1. RbGaF4 [I-4m2, No. 119], (1 0 0) slab, d_slab = 11.1 Å: HSE06@PBE theoretical direct gap Eg,dir 7.522 eV